LiSc$_2$Cl$_6$ (R3)
functional: DFT-r2SCAN
effective density of valence states at 300 K: 1e+20 per cm³

MnFe$_2$Sb$_2$(PO$_4$)$_6$ (R$\bar{3}$)
functional: r²SCAN+U
effective density of valence states at 300 K: 4.3e+20 per cm³
distance to the next valence band of its spin: 0.00 eV
distance to the valence top of the other spin: 0.24 eV

BaMnF$_6$ (R$\bar{3}$m)
functional: r²SCAN+U
effective density of valence states at 300 K: 4.3e+20 per cm³
distance to the next valence band of its spin: 0.17 eV
distance to the valence top of the other spin: 0.08 eV

Ga$_6$Cr$_4$Se$_{15}$ (Cm)
functional: DFT-r2SCAN
effective density of valence states at 300 K: 4e+19 per cm³
distance to the next valence band of its spin: 0.11 eV
distance to the valence top of the other spin: 0.27 eV

Fe$_2$GaO$_2$(BO$_3$) (Pbam)
functional: r²SCAN+U
effective density of valence states at 300 K: 4.3e+20 per cm³
distance to the next valence band of its spin: 0.00 eV
distance to the valence top of the other spin: 0.28 eV

K$_2$UPuN$_4$ (P2/m)
functional: DFT-r2SCAN
effective density of valence states at 300 K: 1.9e+20 per cm³
distance to the next valence band of its spin: 0.04 eV
distance to the valence top of the other spin: 0.70 eV

Ca$_3$Mg$_2$V$_3$O$_{12}$ (I4$_1$/acd)
functional: r²SCAN+U
effective density of valence states at 300 K: 2.4e+20 per cm³
distance to the next valence band of its spin: 0.00 eV
distance to the valence top of the other spin: 2.91 eV

wesselsite (SrCuSi$_4$O$_{10}$)
functional: DFT-r2SCAN
effective density of valence states at 300 K: 1e+21 per cm³
distance to the next valence band of its spin: 0.00 eV
distance to the valence top of the other spin: 0.67 eV

Ce4MoO10 (R-3m)
functional: r²SCAN+U
effective density of valence states at 300 K: 3.7e+20 per cm³
distance to the next valence band of its spin: 0.50 eV
distance to the valence top of the other spin: 1.04 eV

ZnV3O(PO4)3 (P21)
functional: r²SCAN+U
effective density of valence states at 300 K: 5.3e+20 per cm³
distance to the next valence band of its spin: 0.01 eV
distance to the valence top of the other spin: 1.90 eV

Mn$_5$W(PO$_4$)$_6$ (P1)
functional: r²SCAN+U
effective density of valence states at 300 K: 8.2e+20 per cm³
distance to the next valence band of its spin: 0.19 eV
distance to the valence top of the other spin: 0.64 eV

FeCrF$_5$ (P$\bar{1}$)
functional: r²SCAN+U
effective density of valence states at 300 K: 1.7e+21 per cm³
distance to the next valence band of its spin: 0.02 eV
distance to the valence top of the other spin: 1.17 eV

K3WBr2Cl6 (C2/m)
functional: r²SCAN+U+rVV10
effective density of valence states at 300 K: 2.1e+20 per cm³
distance to the next valence band of its spin: 0.00 eV
distance to the valence top of the other spin: 0.01 eV

clinopyroxene LiCrGe$_2$O$_6$ (P2$_1$/c)
functional: r²SCAN+U
effective density of valence states at 300 K: 3.6e+20 per cm³
distance to the next valence band of its spin: 0.00 eV
distance to the valence top of the other spin: 0.98 eV

Na$_2$Cr$_2$AsS$_6$ (C2/m)
functional: DFT-r2SCAN
effective density of valence states at 300 K: 1.6e+20 per cm³
distance to the next valence band of its spin: 0.78 eV
distance to the valence top of the other spin: 0.59 eV

Ca3EuN2I2 (Pm)
functional: DFT-r2SCAN
effective density of valence states at 300 K: 1.9e+21 per cm³
distance to the next valence band of its spin: 0.01 eV
distance to the valence top of the other spin: 2.16 eV

Li3EuMnN3 (R-3)
functional: DFT-r2SCAN
effective density of valence states at 300 K: 1.9e+21 per cm³
distance to the next valence band of its spin: 0.03 eV
distance to the valence top of the other spin: 0.93 eV

Co$_3$F$_8$·2H$_2$O (P$\bar{1}$)
functional: r²SCAN+U
effective density of valence states at 300 K: 1.3e+21 per cm³
distance to the next valence band of its spin: 0.00 eV
distance to the valence top of the other spin: 0.42 eV

BaEu$_6$H$_2$Si$_3$B$_6$O$_{26}$ (P6mm)
functional: DFT-r2SCAN
effective density of valence states at 300 K: 3.8e+20 per cm³
distance to the next valence band of its spin: 0.00 eV
distance to the valence top of the other spin: 0.26 eV

Pa(PO4)F2 (Pmmn)
functional: r²SCAN+rVV10
effective density of valence states at 300 K: 1.4e+21 per cm³
distance to the next valence band: 0.00 eV

Cs$_3$RbTc$_2$O$_8$ (C2/m)
functional: DFT-r2SCAN
effective density of valence states at 300 K: 3.5e+20 per cm³
distance to the next valence band of its spin: 0.02 eV

KTlUBr$_6$ (P$\bar{3}$1c)
functional: r²SCAN+U
effective density of valence states at 300 K: 2.3e+20 per cm³
distance to the next valence band of its spin: 0.00 eV
distance to the valence top of the other spin: 0.64 eV

Ba20Ru11IrO48 (Pm)
functional: DFT-r2SCAN
effective density of valence states at 300 K: 3.5e+20 per cm³
distance to the next valence band of its spin: 0.01 eV
distance to the valence top of the other spin: 0.01 eV

Cs$_2$LiCr$_3$F$_{12}$ (R$\bar{3}$m)
functional: r²SCAN+U
effective density of valence states at 300 K: 2.1e+21 per cm³
distance to the next valence band of its spin: 0.00 eV
distance to the valence top of the other spin: 1.89 eV

InTiF$_4$ (C2/c)
functional: r²SCAN+U
effective density of valence states at 300 K: 1.8e+20 per cm³
distance to the next valence band of its spin: 0.42 eV
distance to the valence top of the other spin: 0.78 eV

CmIBr2 (C2/m)
functional: r²SCAN+rVV10
effective density of valence states at 300 K: 4.9e+19 per cm³
distance to the next valence band of its spin: 0.13 eV

CrP$_2$O$_7$ (P2$_1$/c)
functional: r²SCAN+U
effective density of valence states at 300 K: 2.4e+20 per cm³
distance to the next valence band of its spin: 0.00 eV
distance to the valence top of the other spin: 0.68 eV

Sr$_2$ZnInO$_5$ (Cmc2$_1$)
functional: DFT-r2SCAN
effective density of valence states at 300 K: 7.9e+19 per cm³
distance to the next valence band of its spin: 0.00 eV
distance to the valence top of the other spin: 0.17 eV

CsDyMnBr$_6$ (P312)
functional: r²SCAN+U+rVV10
effective density of valence states at 300 K: 4.1e+20 per cm³
distance to the next valence band of its spin: 0.00 eV
distance to the valence top of the other spin: 0.62 eV

Sr$_3$PaV$_2$O$_9$ (P1)
functional: r²SCAN+U
effective density of valence states at 300 K: 2.7e+20 per cm³
distance to the next valence band of its spin: 0.00 eV
distance to the valence top of the other spin: 2.01 eV

NaNi2AtO6 (R3)
functional: r²SCAN+U
effective density of valence states at 300 K: 1.4e+21 per cm³
distance to the next valence band of its spin: 0.00 eV
distance to the valence top of the other spin: 0.15 eV

Sr3Sm2PuN6 (C2/m)
functional: DFT-r2SCAN
effective density of valence states at 300 K: 3.9e+19 per cm³
distance to the next valence band of its spin: 0.62 eV
distance to the valence top of the other spin: 0.82 eV